First-principles data

- trigonal CoPdCu in #164, +1.5% biaxial strain in (0001), no Poisson relaxation: WC average DOS within approximately ±0.2 eV of the Fermi level 0.968 states/eV per atom, spin polarization P close to the Fermi level -65.15 %, maximum local spin moment 1.776 μ_B
- NiFe in C2/m, +3% uniaxial strain along [010]: GGA-PBE average DOS within approximately ±0.2 eV of the Fermi level 0.952 states/eV per atom, average band velocity magnitude at EF 2.672 10⁵ m/s, spin polarization P close to the Fermi level -64.76 %, maximum local spin moment 2.651 μ_B, strain-induced change in total energy 6.935 meV per atom, longitudinal stress in uniaxial tension (+) or compression (−) 6.069 GPa [observed: unstrained Fe0.5Ni0.5 (alloy, Fm-3m): ordered moment = 2.6 μB (for Fe, neutron diffraction and magnetometry)]
- tetragonal SrCaRu2O6 in #121, (001) biaxial strain, ε = +0.5%: GGA-PBE average DOS within approximately ±0.2 eV of the Fermi level 0.475 states/eV per atom, spin polarization P close to the Fermi level -44.04 %, maximum local spin moment 1.331 μ_B, strain-induced change in total energy 0.490 meV per atom, average in-plane stress (tensile positive) 1.369 GPa
- TiSnTe4, ultrathin sheet: r²SCAN average DOS within approximately ±0.2 eV of the Fermi level 0.319 states/eV per atom